DFT results

[r2SCAN+rVV10] Cu2CrS4 (P-42m), neutral S vacancy: total magnetic moment difference (cell with one vacancy minus perfect cell) = 0.00 Bohr magnetons